We ran SOGGA on HgZn4SSe4 in R3m and found that its volume per atom is 22.7 Å³/atom.
When Ta2VSi2Ge in Cmmm is calculated with DFT-PBEsol (remark: without LO-TO splitting), the highest-frequency Γ mode without LO–TO splitting is 419 1/cm.
We ran DFT-PBEsol on bcc Na (biaxially strained by -2.25% in the (111) plane) (remark: doubtful: the k-mesh, or the interpolation on it, may be too coarse) and found that its strain energy per atom is 1.438 meV/atom.
When NbBiBa<sub>2</sub>O<sub>6</sub> in C2/m, #12 is calculated with DFT-r2SCAN, the electron effective mass m* is 0.53 mₑ.
When BiSc<sub>2</sub>SbO<sub>8</sub> in Immm, #71 is calculated with TASK, the electron effective mass m* is 0.37 mₑ.
We ran MACE-MPA-0 (machine-learned potential) on AgAuZr<sub>6</sub> in Pm-3, #200 and found that its Voigt–Reuss–Hill shear modulus is 41.14 GPa, its E<sub>Hill</sub> is 110.7 GPa, its elastic constant C<sub>11</sub> is 190.5 GPa, its elastic constant C<sub>12</sub> is 84.25 GPa, its elastic constant C<sub>44</sub> is 34.64 GPa and its Poisson's ratio ν<sub>H</sub> in the Hill approximation is 0.346.
When ordered Ba<sub>0.5</sub>Sr<sub>0.5</sub>O<sub>2</sub> in Cmmm, #65 (biaxially strained by +1% in the (100) plane) is calculated with DFT (LDA), the wavenumber of the lowest-lying optical phonon at the Brillouin zone centre (negative if imaginary) is -118.9 1/cm, the average high-frequency dielectric constant is 3.551 and the long-wavelength index of refraction (isotropic average) is 1.885.
We ran DFT-PBEsol on Ti5Ir in Cmmm and found that its wavenumber of the lowest-lying optical phonon at the Brillouin zone centre (negative if imaginary) is 99.56 1/cm.